Computed values

ordered SrZr₀.₅Ti₀.₅O₃ [Fm3̄m]
functional: DFT-HSE06
theoretical Eg^dir: 3.929 eV

Al₃InSc₂N₆ [Cm], (001) biaxial strain, ε = -4.5%
functional: DFT-r2SCAN
a-axis lattice constant: 9.655 angstrom
b: 2.910 angstrom
lattice constant c: 9.501 angstrom
crystallographic density Dx: 5.114 g/cm3
mean nearest-neighbor separation: 2.012 angstrom
shortest N–X distance (X in the first shell): 1.950 angstrom

ordered Si₀.₇₅Sn₀.₂₅ [P4̄m2], (001) biaxial strain, ε = -0.8%
functional: MACE-MPA-0 (machine-learned potential)
lowest zone-center optical phonon frequency (negative if imaginary): 108.5 cm-1

Pt3TeSe5 [P3m1], +3% biaxial strain in the (0001) plane
functional: PBE+D3(BJ)
remark: doubtful: the average over energy may be far from the value at the Fermi level itself, and can even change the other way
density of states within about 0.2 eV of the Fermi energy: 0.294 states/eV per atom

SnSi2O6 [C222]
functional: HSEsol
theoretical Eg^dir: 5.151 eV

Ni₄Lu₃YSb₄ [P4̄3m], at 9 GPa
functional: HSE03
theoretical Eg^dir: 0.296 eV

ordered InSb₀.₈As₀.₂ [R3m], under uniaxial strain of +1.5% in the [0001] direction
functional: DFT-PBEsol
atomic volume: 33.6 A^3/atom

Ta₅HfC₆ [C2/m]
functional: DFT-PBE
density of states within about 0.4 eV of the Fermi energy: 0.300 states/eV per atom

ordered W₀.₅Mo₀.₅O₃ [P4mm], at 9 GPa
functional: DFT-PBE
lowest zone-center optical phonon frequency (negative if imaginary): -602.4 cm-1

NiIr₃GeSi₃ [Pm]
functional: DFT-r2SCAN
atomic volume: 14.1 A^3/atom

B2 CoHf [Pm3̄m]
functional: DFT (LDA)
remark: doubtful
density of states within about 0.2 eV of the Fermi energy: 1.046 states/eV per atom
Fermi-surface average of vF: 4.166 10⁵ m/s

HfTiRu2O8 [P2/m], +1.2% uniaxial strain along [100]
functional: DFT-PBEsol
atomic volume: 11.0 A^3/atom

AlInS₃ [R3̄]
functional: DFT-PBEsol
ΔHf: -0.83 eV per atom

BaVS3 [P63/mmc], +3% shear strain between [0001] and [1-100]
functional: DFT-PBEsol
total magnetic moment per atom: 0.14 μB/atom

rock-salt LuSe [Fm-3m]
functional: DFT-PBEsol
density of states within about 0.2 eV of the Fermi energy: 0.459 states/eV per atom
Fermi-surface average of vF: 8.837 10⁵ m/s
shear modulus (VRH average): 30.21 GPa
E_VRH: 81.89 GPa
C11: 241.7 GPa
C12: 20.91 GPa

GeTaCSn [Pmm2]
functional: DFT-r2SCAN
atomic volume: 19.5 A^3/atom

Al₂IrTi [I4/mmm]
functional: DFT-PBE
atomic volume: 14.8 A^3/atom

Cr₄FeMnS₈ [F4̄3m], under uniaxial strain of -2% in the [110] direction
functional: SevenNet-0 (machine-learned potential)
remark: not the ground state
atomic volume: 17.7 A^3/atom

TaZrC₂ [R3̄m], under uniaxial strain of +2% in the [0001] direction
functional: DFT-r2SCAN
density of states within about 0.2 eV of the Fermi energy: 0.271 states/eV per atom
Fermi-surface average of vF: 7.718 10⁵ m/s

GeBi₃SbS₇ [P3m1]
functional: optB88-vdW
ΔHf: -0.46 eV per atom

ordered In₀.₅Ga₀.₅P [P3m1]
functional: DFT-HSE06
theoretical Eg^dir: 1.298 eV
experiment: In0.5Ga0.5P (alloy, F-43m): band gap = 1.9 eV (298 K, direct, random alloy (disordered Ga/In))

AlB₃P₄ [P4̄3m]
functional: AM05
theoretical Eg^dir: 0.867 eV

Sc₂O₂S (scandium oxysulphide) [P6₃/mmc], under uniaxial strain of +0.5% in the [11̄00] direction
functional: DFT-PBEsol
theoretical VBM–CBM gap: 1.93 eV

ordered Sn₀.₅Ge₀.₅N [Ima2], (001) biaxial strain, ε = +0.5%
functional: DFT-PBE
a-axis lattice constant: 5.736 angstrom
b: 7.850 angstrom
lattice constant c: 5.144 angstrom
crystallographic density Dx: 6.290 g/cm3
mean nearest-neighbor separation: 1.977 angstrom
shortest Ge–X distance (X in the first shell): 1.845 angstrom